Al3Ga4P3Sb4 [R3m], +0.8% (0001) biaxial strain; DFT (r2SCAN); strain-induced change in total energy 1.320 meV/atom; half-trace of the in-plane stress tensor (compression negative) 1.109 GPa
wolframite-type indium orthoniobate, +0.5% axial strain in the [010] direction; DFT (r2SCAN) (remark: doubtful); effective mass of electrons 1.16 mₑ
Co3Mo4Ni3 [P3m1]; DFT (r2SCAN); formation enthalpy 0.27 eV/atom
Ir6MoNb [P-6m2]; DFT-PBEsol; DOS within ~0.2 eV of E_F 0.478 states/eV per atom